With HSE06 hybrid DFT, we obtain for hexagonal Ta$_6$CN$_5$ [P$\bar{6}$m2, #187] a formation energy of -1.1 eV per atom.
With DFT-LDA, we obtain for AgAuTe2 [C2/m] a formation energy of 0.0 eV per atom.
With HSE06 hybrid DFT, we obtain for Hf4InSnN2 [P-6m2] a formation energy of -1.1 eV per atom.
With optB88-vdW, we obtain for orthorhombic NiCu$_3$Al$_2$ [Cmmm, #65] a formation energy of -0.3 eV per atom.
Calculations on rhombohedral KLaSeTe [R3m, #160] with DFT (PBEsol) yield a formation energy of -1.6 eV per atom.
Calculations on Hf5C [R-3m] with rVV10 yield a formation energy of -0.3 eV per atom.
With DFT (PBEsol), we obtain for hexagonal YTiPt$_4$Al$_2$ [P$\bar{6}$m2, #187] a formation energy of -1.0 eV per atom.
With r2SCAN+D3(BJ), we obtain for monoclinic K$_2$AlGaS$_4$ [C2, #5] (remark: doubtful: it includes the strain energy of another functional's geometry) a formation energy of -1.4 eV per atom.
With vdW-DF3-opt1, we obtain for Be2SnSiP4 [I-4] a formation energy of -0.3 eV per atom.
With BEEF-vdW, we obtain for monoclinic MgPbCdSnTe$_4$ [P2/m, #10] a formation energy of -0.4 eV per atom.
Calculations on cubic NaAgS [F$\bar{4}$3m, #216] with DFT (PBEsol) yield a formation energy of -0.5 eV per atom.
Calculations on orthorhombic ZnAlGaO$_4$ [Imma, #74] with r2SCAN meta-GGA yield a formation energy of -2.4 eV per atom.
With r2SCAN+D3(BJ)-ATM, we obtain for trigonal K$_3$ScNb$_2$O$_8$ [P$\bar{3}$m1, #164] a formation energy of -2.8 eV per atom.
Calculations on tetragonal ScZrAl [P4/nmm, #129] with optB86b-vdW yield a formation energy of -0.3 eV per atom.
Calculations on SrCaAl4Pt2Pb2 [Amm2] with DFT-LDA yield a formation energy of -0.7 eV per atom.
With SCAN, we obtain for orthorhombic ZrPtGa$_2$ [Cmcm, #63] (remark: doubtful: it includes the strain energy of another functional's geometry) a formation energy of -1.0 eV per atom.